- tetragonal manganese aluminum(1 0 1) surface in P4/mmm, 6.4-Å-thick slab: PBEsol+DMFT largest long-lived d-shell local moment in the paramagnetic state 2.870 Bohr magnetons, maximum short-time (τ = 0) d-shell moment 3.182 Bohr magnetons
- hexagonal SiTaV in P-62m, neutral hydrogen interstitial, 27-site supercell: PBEsol+DMFT largest long-lived d-shell local moment in the paramagnetic state 0.520 Bohr magnetons, maximum short-time (τ = 0) d-shell moment 1.908 Bohr magnetons
- rhombohedral CrO2Sn in R-3m: PBEsol+DMFT largest long-lived d-shell local moment in the paramagnetic state 2.939 Bohr magnetons, maximum short-time (τ = 0) d-shell moment 3.077 Bohr magnetons
- tetragonal SbTi3 in I4/mmm, lead-on-antimony substitution, 1/9 substitution: PBEsol+DMFT largest long-lived d-shell local moment in the paramagnetic state 0.587 Bohr magnetons, maximum short-time (τ = 0) d-shell moment 1.740 Bohr magnetons
- triclinic AgFNiO4S in P-1, neutral oxygen vacancy (site 2 of 4), 32-site supercell: PBEsol+DMFT largest long-lived d-shell local moment in the paramagnetic state 1.911 Bohr magnetons, maximum short-time (τ = 0) d-shell moment 1.935 Bohr magnetons
- rhombohedral MnPdTe in R3m: PBEsol+DMFT largest long-lived d-shell local moment in the paramagnetic state 4.179 Bohr magnetons, maximum short-time (τ = 0) d-shell moment 4.234 Bohr magnetons
- trigonal Ba3O9Ta2Ti in P-3m1: PBEsol+DMFT largest long-lived d-shell local moment in the paramagnetic state 0.404 Bohr magnetons, maximum short-time (τ = 0) d-shell moment 1.372 Bohr magnetons
- nickel orthosilicate spinel, copper-on-nickel substitution, 1/8 substitution: PBEsol+DMFT largest long-lived d-shell local moment in the paramagnetic state 1.878 Bohr magnetons, maximum short-time (τ = 0) d-shell moment 1.909 Bohr magnetons
- orthorhombic Co3FeGe in Cmcm: PBEsol+DMFT largest long-lived d-shell local moment in the paramagnetic state 2.520 Bohr magnetons, maximum short-time (τ = 0) d-shell moment 2.734 Bohr magnetons
- 4H-zinc sulfide, niobium-on-zinc substitution (site 2 of 2), 1/16 substitution: PBEsol+DMFT largest long-lived d-shell local moment in the paramagnetic state 2.475 Bohr magnetons, maximum short-time (τ = 0) d-shell moment 2.717 Bohr magnetons
- 1T-VS2 in P-3m1, F substituting for S, 25% F: PBEsol+DMFT largest long-lived d-shell local moment in the paramagnetic state 2.148 Bohr magnetons, maximum short-time (τ = 0) d-shell moment 2.499 Bohr magnetons
- tetragonal Al5CoFe4 in P4/mmm, gold-on-cobalt substitution, 1/4 substitution: PBEsol+DMFT largest long-lived d-shell local moment in the paramagnetic state 0.794 Bohr magnetons, maximum short-time (τ = 0) d-shell moment 1.802 Bohr magnetons
- CrCoP in Pnma, (010) surface, 5.2 Å film: PBEsol+DMFT largest long-lived d-shell local moment in the paramagnetic state 3.459 Bohr magnetons, maximum short-time (τ = 0) d-shell moment 3.704 Bohr magnetons
- hexagonal CCrTi in P-62m: PBEsol+DMFT largest long-lived d-shell local moment in the paramagnetic state 0.687 Bohr magnetons, maximum short-time (τ = 0) d-shell moment 2.024 Bohr magnetons
- monoclinic zirconium trisulfide in P21/m, manganese-on-sulfur substitution (site 1 of 3), 1/24 substitution: PBEsol+DMFT largest long-lived d-shell local moment in the paramagnetic state 4.633 Bohr magnetons, maximum short-time (τ = 0) d-shell moment 4.676 Bohr magnetons
- rhombohedral FeLiO6Ti2 in R3, cadmium-on-lithium substitution, 1/4 substitution: PBEsol+DMFT (remark: not the ground state) largest long-lived d-shell local moment in the paramagnetic state 4.703 Bohr magnetons, maximum short-time (τ = 0) d-shell moment 4.734 Bohr magnetons
- Mn2AuN in R-3m, (11-20) surface, 7.2 Å film: PBEsol+DMFT largest long-lived d-shell local moment in the paramagnetic state 3.628 Bohr magnetons, maximum short-time (τ = 0) d-shell moment 3.797 Bohr magnetons
- Fe4Al3, (001) film, about 10 Å thick ({100} on the underlying cubic axes), with Ga for the outermost Al: PBEsol+DMFT largest long-lived d-shell local moment in the paramagnetic state 1.568 Bohr magnetons, maximum short-time (τ = 0) d-shell moment 2.197 Bohr magnetons
- rhombohedral Ti2V2W3(10-11) surface in R-3m, 3.7-Å-thick slab: PBEsol+DMFT largest long-lived d-shell local moment in the paramagnetic state 0.489 Bohr magnetons, maximum short-time (τ = 0) d-shell moment 1.965 Bohr magnetons, quasiparticle mass enhancement factor m*/m_b 1.251
- tetragonal CrN5Ti2Zr2 in I4mm: PBEsol+DMFT (remark: not the ground state) largest long-lived d-shell local moment in the paramagnetic state 2.803 Bohr magnetons, maximum short-time (τ = 0) d-shell moment 3.121 Bohr magnetons
- V in Im-3m, Co substituting for V, 12.5% Co: PBEsol+DMFT largest long-lived d-shell local moment in the paramagnetic state 0.258 Bohr magnetons, maximum short-time (τ = 0) d-shell moment 1.908 Bohr magnetons
- orthorhombic FeIn5Sc in Pmmm, ruthenium-on-iron substitution, 1/4 substitution: PBEsol+DMFT largest long-lived d-shell local moment in the paramagnetic state 1.485 Bohr magnetons, maximum short-time (τ = 0) d-shell moment 2.135 Bohr magnetons
- cubic FeGaRhRu(1 1 0) surface in F-43m, 4.2-Å-thick slab: PBEsol+DMFT largest long-lived d-shell local moment in the paramagnetic state 2.677 Bohr magnetons, maximum short-time (τ = 0) d-shell moment 2.889 Bohr magnetons
- FeIrPt6 in I4/mmm, (100) surface, 3.9 Å film: PBEsol+DMFT largest long-lived d-shell local moment in the paramagnetic state 2.860 Bohr magnetons, maximum short-time (τ = 0) d-shell moment 3.016 Bohr magnetons
- CrGaSe3 in P21/m: PBEsol+DMFT largest long-lived d-shell local moment in the paramagnetic state 3.240 Bohr magnetons, maximum short-time (τ = 0) d-shell moment 3.440 Bohr magnetons
- MnZn11Ga in Cm: PBEsol+DMFT largest long-lived d-shell local moment in the paramagnetic state 1.964 Bohr magnetons, maximum short-time (τ = 0) d-shell moment 2.579 Bohr magnetons, quasiparticle mass enhancement factor m*/m_b 2.764
- monoclinic Ag2Cu3F8 in C2/m: PBEsol+DMFT largest long-lived d-shell local moment in the paramagnetic state 0.969 Bohr magnetons, maximum short-time (τ = 0) d-shell moment 0.986 Bohr magnetons
- AlB2-type chromium diboride, phosphorus-on-boron substitution, 6.25% P doping: PBEsol+DMFT largest long-lived d-shell local moment in the paramagnetic state 1.310 Bohr magnetons, maximum short-time (τ = 0) d-shell moment 2.282 Bohr magnetons
- CoNi2 in Immm, neutral Ni vacancy, 27-atom cell: PBEsol+DMFT largest long-lived d-shell local moment in the paramagnetic state 1.352 Bohr magnetons, maximum short-time (τ = 0) d-shell moment 1.778 Bohr magnetons
- 1T-vanadium diselenide, tin-on-vanadium substitution, 1/9 substitution: PBEsol+DMFT (remark: not the ground state) largest long-lived d-shell local moment in the paramagnetic state 0.585 Bohr magnetons, maximum short-time (τ = 0) d-shell moment 1.964 Bohr magnetons
- trigonal BaO6RuSb2Sr2 in P3m1: PBEsol+DMFT largest long-lived d-shell local moment in the paramagnetic state 0.051 Bohr magnetons, maximum short-time (τ = 0) d-shell moment 1.016 Bohr magnetons, quasiparticle mass enhancement factor m*/m_b 1.039
- tetragonal CCoLa in P42/mmc, neutral carbon vacancy, 24-site supercell: PBEsol+DMFT largest long-lived d-shell local moment in the paramagnetic state 1.122 Bohr magnetons, maximum short-time (τ = 0) d-shell moment 1.651 Bohr magnetons